Calculated properties

HSE06 run on Ti3Pd2 [P4/mmm] finished: near-Fermi-level density of states (DOS, window half-width ≈ 0.2 eV) = 0.608 states/eV per atom, degree of spin polarisation around EF = 10.74 %, largest local spin magnetic moment μ_spin = 1.099 Bohr magnetons
r²SCAN run on Sc5RhGa4 [P4/mmm] (remark: doubtful) finished: near-Fermi-level density of states (DOS, window half-width ≈ 0.2 eV) = 0.414 states/eV per atom
PET-OMat-S (machine-learned potential) run on PdAuAg4 (010) surface [C2/m], d_slab = 4.1 Å finished: surface energy per unit area = 0.96 J/m²
N12-SX run on BaSrPdGa (11-20) surface [R3m], d_slab = 6.7 Å finished: E_vac − EF = 2.44 eV
PET-OMat-S (machine-learned potential) run on Y2FeGa6 (111) surface [Fm-3m], d_slab = 19.8 Å finished: surface energy per unit area = 0.98 J/m²
HSE06 run on Nb4WSe10 [Cm], neutral vacant Nb site (Va_Nb) (site 4 of 4), supercell of 45 atoms finished: near-Fermi-level density of states (DOS, window half-width ≈ 0.4 eV) = 0.488 states/eV per atom
N12 run on Ba2CuTeO6 [C2/m], neutral vacant Ba site (Va_Ba) (12-fold site), supercell of 40 atoms (remark: doubtful: the moment doesn't fit the electron count, so bands are partly filled on this k-mesh) finished: net μ_spin per cell = 2.2 Bohr magnetons, largest local spin magnetic moment μ_spin = 0.668 Bohr magnetons
HSE06 run on Ga3Al3N5P [Cm], neutral vacant N site (Va_N) (site 4 of 5), supercell of 36 atoms finished: computed highest occupied to lowest unoccupied eigenvalue gap = 0.000 eV